{"formula": "MoCoGe", "sg": "No. 62", "xc": "PBEsol", "density of states N(E) averaged over approximately EF ± 0.4 eV [states/eV per atom]": 0.935}
{"formula": "Zn2Ti2SnO8", "sg": "No. 12", "xc": "PBEsol", "remark": "without LO-TO splitting", "top zone-centre optical mode [1/cm]": 677}
{"formula": "Ti2BN", "sg": "No. 63", "case": "-1.5% uniaxial strain along [010]", "xc": "PBEsol", "mean atomic volume [Å³/atom]": 9.8}
{"formula": "Na2ZnGeTe4", "sg": "No. 82", "xc": "PBEsol", "remark": "doubtful: it relaxed to a cell whose proportions differ from the given one's by over 8%", "electron effective mass [mₑ]": 1.20}
{"formula": "Zr5TaRu8Ga2", "sg": "No. 10", "case": "+1.6% biaxial strain in the (100) plane", "xc": "SevenNet-l3i5 (machine-learned potential)", "mean atomic volume [Å³/atom]": 16.8}
{"formula": "Sc2GeSe", "sg": "No. 47", "xc": "r2SCAN", "mean atomic volume [Å³/atom]": 20.7}
{"formula": "Mg4Ta2Pd3Ir3", "sg": "P4/mmm", "xc": "PBEsol", "formation energy [eV/atom]": -0.48}
{"formula": "ZrAl2", "sg": "No. 180", "case": "on the lattice of ZrSi2", "xc": "r2SCAN+SOC", "density of states N(E) averaged over approximately EF ± 0.2 eV [states/eV per atom]": 1.173}
{"formula": "HfTiNi2Cu2In2", "sg": "No. 115", "case": "P-4m2 order with 67% unlike pairs", "xc": "BEEF-vdW", "remark": "doubtful: it includes the strain energy of another functional's geometry", "energy per atom referenced to the P-4m2-ordered phase with 100% unlike pairs [meV per atom]": 152.2}
{"formula": "ZnMoH6", "sg": "No. 166", "xc": "PBEsol", "formation energy [eV/atom]": 0.33}
{"formula": "IrRhPt4Al8", "sg": "No. 10", "xc": "SCAN", "remark": "doubtful: it includes the strain energy of another functional's geometry", "formation energy [eV/atom]": -1.28}
{"formula": "4H-SiC", "sg": "P63mc", "case": "started as P63mc", "xc": "HSE06", "calculated minimum direct energy gap [eV]": 4.377, "lab value": "SiC (cubic, F-43m): smallest direct gap = 6.0 eV (300 K)"}
{"formula": "Ti2RuNiBi2", "sg": "No. 122", "case": "+1.6% biaxial strain in the (001) plane", "xc": "TM", "calculated minimum direct energy gap [eV]": 0.549}
{"formula": "CsMg4SbP2", "sg": "No. 123", "xc": "MACE-MPA-0+D3(BJ) (machine-learned potential)", "formation energy [eV/atom]": -0.54}
{"formula": "CaAuGa6", "sg": "No. 123", "case": "at 20 GPa", "xc": "vdW-DF", "density of states N(E) averaged over approximately EF ± 0.2 eV [states/eV per atom]": 0.141}
{"formula": "AlCl3", "sg": "No. 14", "case": "at 8 GPa", "xc": "TM", "harmonic average of the effective mass of holes over crystal directions [mₑ]": 1.290}